First-principles data

1. intermediate 3 for water attack on the Si–N bond of SiF₃–NHSi(OH)₃ (model cluster for SiNₓ) with H₃PO₄ assistance, in water, 3 further explicit waters, etchant at 1 mol/L, associative path; at this point: adduct: ωB97M-V/SMD//B3LYP-D4 Wiberg bond index (WBI) for the Si-N bond to the departing group 0.46, net atomic charge of the silicon centre from intrinsic atomic orbitals 1.94 e, IAO charge on the leaving N -0.96 e
2. second intermediate in the aqueous cleavage of the Si-N bond of Si(OSiH3)(NH2)2-NHSiH3 (a cluster model of silicon oxynitride) by H2F3⁻, 3 further explicit waters, etchant at 1 mol/L, associative path; at this point: adduct: ωB97M-V/SMD//B3LYP-D4 Wiberg bond index (WBI) for the Si-N bond to the departing group 0.82, net atomic charge of the silicon centre from intrinsic atomic orbitals 1.83 e, IAO charge on the leaving N -1.17 e, Wiberg index of the Si–F bond just formed 0.48
3. the sixth intermediate in the aqueous cleavage of the Si-N bond of Si(NH2)3-N(CH3)SiH3 (a cluster model of SiCN) by HF with H3O⁺, 3 further explicit waters, etchant at 1 mol/L, its parts already together, associative path; at this point: adduct: ωB97M-V/SMD//B3LYP-D4 Wiberg bond index (WBI) for the Si-N bond to the departing group 0.42, net atomic charge of the silicon centre from intrinsic atomic orbitals 1.76 e, IAO charge on the leaving N -0.76 e